Calculated properties

DFT (r2SCAN) predicts that Ta substituting for Ru at the Σ5 (310)[001] symmetric tilt grain boundary in CsCl-type RuAl (substituting on the most open Ru site, one solute atom per 0.84 nm²) (remark: not checked against measurements) has a segregation energy from a substitutional site in bulk RuAl (negative if bound) of -1.32 eV.